{"formula": "SiGe2N4", "sg": "P21/m, No. 11", "xc": "PBE+D3", "electron band mass [mₑ]": 0.36}
{"formula": "RbCl", "sg": "Pm-3m, No. 221", "case": "-1% equibiaxial strain in (110)", "xc": "PBE", "electron band mass [mₑ]": 0.37, "measured": "unstrained RbCl (rock salt, Fm-3m): electron mass 1.04 m_e (polaron mass)"}
{"formula": "Al3As2Sb", "sg": "P3m1, No. 156", "xc": "r²SCAN", "electron band mass [mₑ]": 0.12}
{"formula": "LiAgP2S6", "sg": "C2, No. 5", "xc": "PW91", "electron band mass [mₑ]": 1.65}
{"formula": "B6P", "sg": "R-3m, No. 166", "xc": "GLLB-SC", "electron band mass [mₑ]": 0.37}
{"formula": "La3Al3N2O6", "sg": "Cm, No. 8", "case": "ε_[010] = -1.5%, uniaxial", "xc": "PBEsol", "electron band mass [mₑ]": 0.46}
{"formula": "AlGa4As5", "sg": "I-4, No. 82", "xc": "revTPSS", "electron band mass [mₑ]": 0.06}
{"formula": "NaLaZr2O6", "sg": "Amm2", "xc": "PBE", "remark": "doubtful: the cell isn't fully relaxed", "electron band mass [mₑ]": 0.71}